First-principles data

Compound	Symmetry	Method	Energy of formation [eV per atom]
trigonal manganese antimonate	P-31m	DFT (r2SCAN)	-1.65